According to r2SCAN, with independent particles, tetragonal Al2Zn9La in I4_1/amd (gap: HSE06, wavelength: 365, period: 100, width: 30, height: 150) has a refractive index n of the film at 365 nm of 1.87 and a thin-film extinction coefficient (k) at λ = 365 nm of 3.96.
At the r2SCAN+rVV10, with independent particles level, cubic NbAg3Te4 in P-43m (gap: own, wavelength: 365, period: 100, width: 30, height: 150) shows a refractive index n of the film at 365 nm of 2.93 and a thin-film extinction coefficient (k) at λ = 365 nm of 1.38.
According to PBEsol, with independent particles, hexagonal Zr4AlN3 in P6_3/mmc (gap: HSE06, wavelength: 365, period: 100, width: 30, height: 150) has a refractive index n of the film at 365 nm of 1.64 and a thin-film extinction coefficient (k) at λ = 365 nm of 2.10.
According to r2SCAN, with independent particles, emplectite (CuBiS2) (gap: own, wavelength: 365, period: 100, width: 30, height: 150) has a refractive index n of the film at 365 nm of 2.91 and a thin-film extinction coefficient (k) at λ = 365 nm of 1.84.
According to PBEsol, with independent particles, tetragonal Ga4Ti2Tb in I4/mmm (gap: HSE06, wavelength: 365, period: 100, width: 30, height: 150) has a refractive index n of the film at 365 nm of 2.87 and a thin-film extinction coefficient (k) at λ = 365 nm of 2.36.
According to PBEsol, with independent particles, hexagonal Re2N in P6_3/mmc (gap: HSE06, wavelength: 365, period: 100, width: 30, height: 150) has a refractive index n of the film at 365 nm of 3.93 and a thin-film extinction coefficient (k) at λ = 365 nm of 2.55.
At the r2SCAN+U with the gap of HSE06, with independent particles level, monoclinic V5Mg8O16 in C2/m (gap: HSE06, wavelength: 365, period: 100, width: 30, height: 150) shows a refractive index n of the film at 365 nm of 1.99 and a thin-film extinction coefficient (k) at λ = 365 nm of 0.09.
According to r2SCAN, with independent particles, tetragonal SnIr3La6 in I4/mcm (gap: HSE06, wavelength: 365, period: 100, width: 30, height: 150) has a refractive index n of the film at 365 nm of 2.42 and a thin-film extinction coefficient (k) at λ = 365 nm of 2.54.
At the r2SCAN, with independent particles level, spinel Co3O4 (gap: own, wavelength: 365, period: 100, width: 30, height: 150) shows a refractive index n of the film at 365 nm of 2.38 and a thin-film extinction coefficient (k) at λ = 365 nm of 1.40.
According to r2SCAN, with independent particles, trigonal Ga5InCo6 in P-3m1 (gap: HSE06, wavelength: 365, period: 100, width: 30, height: 150) has a refractive index n of the film at 365 nm of 2.52 and a thin-film extinction coefficient (k) at λ = 365 nm of 1.49.
At the r2SCAN, with independent particles level, full-Heusler InZrNi2 (gap: HSE06, wavelength: 365, period: 100, width: 30, height: 200) shows a refractive index n of the film at 365 nm of 3.24 and a thin-film extinction coefficient (k) at λ = 365 nm of 2.26.
According to PBEsol, with independent particles, tetragonal Bi4Ag3Ba2Li in P-4m2 (gap: HSE06, wavelength: 365, period: 100, width: 30, height: 150) has a refractive index n of the film at 365 nm of 2.31 and a thin-film extinction coefficient (k) at λ = 365 nm of 2.67.
According to r2SCAN, with independent particles, hexagonal Pd5GeSb in P6_3cm (gap: HSE06, wavelength: 365, period: 100, width: 30, height: 150) has a refractive index n of the film at 365 nm of 1.92 and a thin-film extinction coefficient (k) at λ = 365 nm of 2.26.
According to PBEsol, with independent particles, Bi6NbO12 in R-3 (gap: HSE06, wavelength: 365, period: 100, width: 30, height: 150) has a refractive index n of the film at 365 nm of 3.26 and a thin-film extinction coefficient (k) at λ = 365 nm of 0.89.
According to r2SCAN, with independent particles, orthorhombic Ni3TlO6 in Cmcm (gap: own, wavelength: 365, period: 100, width: 30, height: 150) has a refractive index n of the film at 365 nm of 2.37 and a thin-film extinction coefficient (k) at λ = 365 nm of 1.69.
According to r2SCAN+U, with independent particles, rhombohedral V4Zn3AgO12 in R-3 (gap: own, wavelength: 365, period: 100, width: 30, height: 150) has a refractive index n of the film at 365 nm of 2.54 and a thin-film extinction coefficient (k) at λ = 365 nm of 1.26.
At the r2SCAN+rVV10 with the gap of G₀W₀@r2SCAN, with independent particles level, cubic Mg2Si in Fm-3m (gap: G0W0, wavelength: 365, period: 100, width: 30, height: 150) shows a refractive index n of the film at 365 nm of 4.98 and a thin-film extinction coefficient (k) at λ = 365 nm of 4.84.
At the PBEsol, with independent particles level, tetragonal CuPd4 in I4/mmm (gap: HSE06, wavelength: 365, period: 100, width: 30, height: 150) shows a refractive index n of the film at 365 nm of 1.44 and a thin-film extinction coefficient (k) at λ = 365 nm of 2.85.